r²SCAN gives the (110) facet of tetragonal LiZn<sub>2</sub>AlS<sub>4</sub> (lithium zinc aluminum sulfide) (I-4) (remark: may be polar) a surface formation energy of 0.73 J/m2.
r²SCAN predicts that the (11-20) facet of rhombohedral AgSe (silver selenide) (R-3m) has a surface formation energy of 0.15 J/m2.
r²SCAN gives the (311) facet of cubic MgInS<sub>2</sub> (magnesium indium sulfide) (Fd-3m) (remark: perhaps lowered by a distortion) a surface formation energy of 0.14 J/m2.
r²SCAN gives the (1-10) facet of triclinic YBi<sub>7</sub>Mo<sub>4</sub>O<sub>24</sub> (yttrium bismuth molybdenum oxide) (P1) a surface formation energy of 0.55 J/m2.
r²SCAN+rVV10 gives the (102) surface of Sm2Hg2W3O12(SO4) (P1) a surface formation energy of 0.56 J/m2.
r²SCAN gives the (10-11) surface of CoZn3 (R3) a surface formation energy of 1.32 J/m2.
r²SCAN gives the (211) facet of cubic HfPt<sub>2</sub> intermetallic (Fm-3m) (remark: perhaps lowered by a distortion) a surface formation energy of 1.23 J/m2.
r²SCAN+rVV10 gives the (001) tetragonal B<sub>2</sub>AsP surface (P-4m2) (remark: may be polar) a surface formation energy of 2.09 J/m2.
r²SCAN gives the (10-11) rhombohedral BaThFe<sub>6</sub>Ir<sub>2</sub>Sb<sub>24</sub> surface (R-3) (no spin) a surface formation energy of 0.87 J/m2.
r²SCAN+D4 gives the (11-22) trigonal Hg<sub>7</sub>Ge<sub>5</sub>F<sub>18</sub> surface (P321) (remark: perhaps lowered by a distortion) a surface formation energy of 0.18 J/m2.
r²SCAN gives the (100) facet of tetragonal Au<sub>2</sub>InAlTe<sub>4</sub> (gold indium aluminum telluride) (I-4) a surface formation energy of 0.40 J/m2.
r²SCAN gives the (102) facet of tetragonal Mo<sub>8</sub>B<sub>3</sub> (molybdenum boride) (P4) a surface formation energy of 2.98 J/m2.
r²SCAN gives the (12-32) rhombohedral K<sub>3</sub>Zn<sub>7</sub>TlSn<sub>6</sub>Sb<sub>10</sub> surface (R3c) (remark: may be polar) a surface formation energy of 0.41 J/m2.
r²SCAN gives the (101) facet of orthorhombic Y<sub>8</sub>Pt<sub>8</sub>O<sub>27</sub> (yttrium platinum oxide) (Pmm2) (remark: may be polar) a surface formation energy of 1.63 J/m2.
r²SCAN+rVV10 gives the (110) facet of cubic Cs<sub>2</sub>Mg<sub>8</sub>Te<sub>9</sub> (cesium magnesium telluride) (Pm-3m) a surface formation energy of 0.43 J/m2.
r²SCAN predicts that the (0001) trigonal BaSnTeO<sub>6</sub> surface (P312) has a surface formation energy of 0.82 J/m2.
r²SCAN gives the (001) facet of orthorhombic Ca<sub>2</sub>Pb intermetallic (Pnma) a surface formation energy of 0.66 J/m2.
r²SCAN predicts that the (12-32) facet of rhombohedral Os<sub>4</sub>AlSi<sub>3</sub> (osmium aluminum silicide) (R3) has a surface formation energy of 2.67 J/m2.
r²SCAN predicts that the (010) monoclinic Si<sub>2</sub>Te<sub>3</sub> surface (Cm) has a surface formation energy of 0.38 J/m2.
r²SCAN+U predicts that the (100) facet of orthorhombic K<sub>5</sub>CuO<sub>2</sub>(O<sub>2</sub>) (P2<sub>1</sub>2<sub>1</sub>2<sub>1</sub>) has a surface formation energy of 0.19 J/m2.
r²SCAN+rVV10 predicts that the (010) monoclinic BONH<sub>2</sub> surface (P2<sub>1</sub>/m) has a surface formation energy of 0.07 J/m2.
r²SCAN predicts that the (110) monoclinic Rb<sub>2</sub>AsTe<sub>2</sub> surface (C2/m) has a surface formation energy of 0.06 J/m2.
r²SCAN+rVV10 predicts that the (103) facet of tetragonal AgCd<sub>2</sub>InS<sub>4</sub> (silver cadmium indium sulfide) (I-4) has a surface formation energy of 0.65 J/m2.
r²SCAN predicts that the (100) triclinic Ta<sub>10</sub>Ga<sub>5</sub>GeC<sub>2</sub> surface (P1) has a surface formation energy of 2.01 J/m2.
r²SCAN+rVV10 gives the (101) surface of LuS2 (P21/c) a surface formation energy of 0.89 J/m2.
r²SCAN predicts that the (10-10) surface of NaTaO2 (P-6m2) (remark: may be polar) has a surface formation energy of 1.74 J/m2.
r²SCAN+rVV10 gives the (11-23) trigonal Pb<sub>3</sub>SbTe<sub>2</sub> surface (P-3m1) a surface formation energy of 0.36 J/m2.
r²SCAN gives the (331) facet of cubic MnFe<sub>2</sub>Co intermetallic (F-43m) a surface formation energy of 2.31 J/m2.
r²SCAN gives the (10-13) facet of hexagonal YCu<sub>2</sub>Zn intermetallic (P6<sub>3</sub>/mmc) a surface formation energy of 1.33 J/m2.
r²SCAN+rVV10 predicts that the (111) facet of monoclinic KTlGa<sub>2</sub>Te<sub>3</sub> (potassium thallium gallium telluride) (P2/m) has a surface formation energy of 0.36 J/m2.
r²SCAN gives the (001) facet of orthorhombic SrTi<sub>2</sub>O<sub>5</sub> (strontium titanium oxide) (Cmmm) a surface formation energy of 0.92 J/m2.
r²SCAN+rVV10 gives the (01-11) trigonal CsBe<sub>2</sub>SbF<sub>8</sub> surface (P-3) a surface formation energy of 0.22 J/m2.